1. Ba3Cd2Sb4 (space group C2/m): r²SCAN+rVV10 avg. Bader vol. (Ba) 29.2 Å3, avg. Bader vol. (Cd) 24.8 Å3, avg. Bader vol. (Sb) 44.0 Å3
2. C12H12Cl3FN4O3S (space group P1): r²SCAN+rVV10 avg. Bader vol. (F) 15.4 Å3
3. Ca3IrIn3Sn2 (space group P-62m): r2SCAN avg. Bader vol. (Ca) 14.7 Å3, avg. Bader vol. (Ir) 29.8 Å3, avg. Bader vol. (In) 25.1 Å3, avg. Bader vol. (Sn) 38.1 Å3
4. K3LuIr2O9 (space group P63/mmc): r2SCAN avg. Bader vol. (K) 18.0 Å3, avg. Bader vol. (Lu) 11.6 Å3, avg. Bader vol. (Ir) 10.7 Å3, avg. Bader vol. (O) 14.1 Å3
5. hexagonal MnZrSi (space group P$\bar{6}$2m): r2SCAN avg. Bader vol. (Zr) 14.4 Å3, avg. Bader vol. (Mn) 14.0 Å3, avg. Bader vol. (Si) 20.4 Å3
6. Ni4RuPt3 (space group C2/m): r2SCAN avg. Bader vol. (Ni) 10.1 Å3, avg. Bader vol. (Ru) 14.0 Å3, avg. Bader vol. (Pt) 16.5 Å3
7. Ca2LaInN (space group P4/mmm): r²SCAN+rVV10 avg. Bader vol. (Ca) 15.0 Å3, avg. Bader vol. (La) 24.8 Å3, avg. Bader vol. (In) 50.1 Å3, avg. Bader vol. (N) 18.6 Å3
8. monoclinic SnSr$_{2}$Ge (space group P2$_{1}$/m): r2SCAN avg. Bader vol. (Sr) 22.2 Å3, avg. Bader vol. (Sn) 43.8 Å3, avg. Bader vol. (Ge) 39.2 Å3
9. orthorhombic GaCu$_{2}$Pd$_{3}$ (space group Cmmm): r2SCAN avg. Bader vol. (Pd) 15.9 Å3, avg. Bader vol. (Cu) 11.2 Å3, avg. Bader vol. (Ga) 11.1 Å3
10. ScInS3 (space group Cmc21): r²SCAN+rVV10 avg. Bader vol. (Sc) 10.3 Å3, avg. Bader vol. (In) 18.4 Å3, avg. Bader vol. (S) 29.2 Å3
11. monoclinic MoLaN$_{3}$ (space group C2/c): r2SCAN avg. Bader vol. (La) 19.4 Å3, avg. Bader vol. (Mo) 12.2 Å3, avg. Bader vol. (N) 16.7 Å3
12. trigonal IrHgTlCl$_{6}$ (space group P312): r²SCAN+rVV10 avg. Bader vol. (Tl) 32.4 Å3, avg. Bader vol. (Hg) 20.9 Å3, avg. Bader vol. (Ir) 14.7 Å3, avg. Bader vol. (Cl) 29.3 Å3
13. Zr2Ru5ZnSi2 (space group P4/mbm): r2SCAN avg. Bader vol. (Zr) 13.1 Å3, avg. Bader vol. (Ru) 18.4 Å3, avg. Bader vol. (Zn) 12.2 Å3, avg. Bader vol. (Si) 9.6 Å3
14. trigonal VTlRbI$_{6}$ (space group P312): r²SCAN+U+rVV10 avg. Bader vol. (Rb) 30.2 Å3, avg. Bader vol. (Tl) 22.8 Å3, avg. Bader vol. (V) 13.0 Å3, avg. Bader vol. (I) 50.9 Å3
15. La3AgIn12 (space group P4/mmm): r2SCAN avg. Bader vol. (La) 24.0 Å3, avg. Bader vol. (Ag) 21.9 Å3, avg. Bader vol. (In) 27.0 Å3
16. trigonal PbTlLiCl$_{6}$ (space group P$\bar{3}$1c): r²SCAN+rVV10 avg. Bader vol. (Li) 3.6 Å3, avg. Bader vol. (Tl) 17.6 Å3, avg. Bader vol. (Pb) 24.3 Å3, avg. Bader vol. (Cl) 31.2 Å3
17. orthorhombic Fe$_{13}$Si$_{3}$ (space group Amm2): r2SCAN avg. Bader vol. (Fe) 11.2 Å3, avg. Bader vol. (Si) 13.2 Å3
18. tetragonal RhCoLaAs$_{2}$ (space group P4/nmm): r2SCAN avg. Bader vol. (La) 19.8 Å3, avg. Bader vol. (Co) 12.6 Å3, avg. Bader vol. (Rh) 18.0 Å3, avg. Bader vol. (As) 18.1 Å3
19. trigonal SnGa$_{2}$Au$_{2}$Ba (space group P$\bar{3}$m1): r2SCAN avg. Bader vol. (Ba) 27.8 Å3, avg. Bader vol. (Au) 27.1 Å3, avg. Bader vol. (Ga) 19.9 Å3, avg. Bader vol. (Sn) 21.8 Å3
20. tetragonal hafnium diphosphide (HfP$_{2}$) (space group I4/mcm): r2SCAN avg. Bader vol. (Hf) 12.7 Å3, avg. Bader vol. (P) 19.2 Å3
21. Ta5Rh4Pd (space group P4/mmm): r2SCAN avg. Bader vol. (Ta) 14.0 Å3, avg. Bader vol. (Rh) 17.3 Å3, avg. Bader vol. (Pd) 17.9 Å3
22. HfPd6Cu5 (space group Cmmm): r2SCAN avg. Bader vol. (Hf) 12.0 Å3, avg. Bader vol. (Pd) 16.3 Å3, avg. Bader vol. (Cu) 11.5 Å3
23. MgIrCuZn (space group F-43m): r2SCAN avg. Bader vol. (Mg) 5.0 Å3, avg. Bader vol. (Ir) 24.3 Å3, avg. Bader vol. (Cu) 14.2 Å3, avg. Bader vol. (Zn) 11.9 Å3
24. triclinic Au$_{2}$BaTe$_{2}$S$_{6}$ (space group P$\bar{1}$): r²SCAN+rVV10 avg. Bader vol. (Ba) 28.2 Å3, avg. Bader vol. (Au) 32.5 Å3, avg. Bader vol. (Te) 23.2 Å3, avg. Bader vol. (S) 30.0 Å3